At the rev-vdW-DF2 level, the reaction Ir(CH2CHCHCH2)(Cp)* + O* → Ir(CH2CHCHCH2)* + cyclo[CH(O)CHCHCHCH]* on Ir(211) (remark: the barrier may be far too high, as the path may not begin at the reactant's lowest pose; DFT didn't follow the whole path) shows a Ir-C distance in the transition state (breaking bond) of 2.14 Å, a C-O distance in the transition state (forming bond) of 3.90 Å, a magnitude of the transition state's imaginary frequency (rigid slab) of 109 cm-1, a net Bader charge on the adsorbate in the transition state of -1.04 e and a zero-point correction to the forward barrier of -0.16 eV.